Computed values

When a (010)-oriented slab of HgGa₂Se₂ (about 9 Å thick ({11-20} on the underlying hexagonal axes), with S for the outermost Se) is calculated with GGA-PBEsol, the E_vac − E_CBM is 4.19 eV. We ran SOGGA on IrPTe (space group #31) (remark: without LO-TO splitting) and found that its maximum zone-center phonon frequency (no LO-TO splitting) is 423 cm^-1. We ran WC on the Ti₂CuAl₄ (112̄0) surface (space group #160) (7.0 Å film) and found that its vacuum work function is 3.53 eV. We ran r²SCAN on the AuZn₂Ga (110) surface (space group #123) (9.8 Å film) and found that its mean nearest-neighbour distance is 2.576 Å, its slab thickness d between the centres of the outermost atoms is 7.710 Å and its shortest interatomic contact is 2.548 Å. We ran HSE12s on a (110)-oriented slab of Zr₂NbAg (about 7 Å thick, with Li for the outermost Ag) and found that its near-Fermi-level density of states (DOS, window half-width ≈ 0.2 eV) is 1.190 states/eV per atom. When a neutral missing La atom in La₂Ir₄RhGe₃ (space group #115) (30-atom cell, from the pure elements) is calculated with GGA-PBEsol, the defect formation energy is 4.91 eV. When wurtzite-stannite Ag₂ZnSiS₄ is calculated with optB88-vdW (remark: doubtful: it includes the strain energy of another functional's geometry), the ΔE_f is -0.61 eV atom⁻¹. We ran PBEsol+DMFT on the (001) surface of Ru5Ir6Co (space group Immm) (5.7 Å film) and found that its largest long-lived d-shell local moment in the paramagnetic state is 0.676 μB, its largest unscreened (instantaneous) d-shell local moment is 1.651 μB and its m*/m_band is 1.311. We ran WC on the FeCo₅Ni₂ (100) surface (space group #139) (8.7 Å film) and found that its calculated band gap E_g is 0.00 eV. We ran HSE06 on Ge-site Si in ZrGe (space group #62) (1 in 16) (remark: doubtful: it includes the strain energy of another functional's geometry) and found that its substitutional energy is -0.19 eV. When Hf-site W in ferroelectric orthorhombic HfO₂ (1 in 8) is calculated with evGW0@r²SCAN (remark: doubtful), the calculated largest energy gap near the Fermi level is 3.025 eV. As measured, HfO2 (phase not stated) has a band gap of 6.0 eV (gate dielectric). When MnAl (space group #221) is calculated with LDA (VWN), the calculated band gap E_g is 0.00 eV.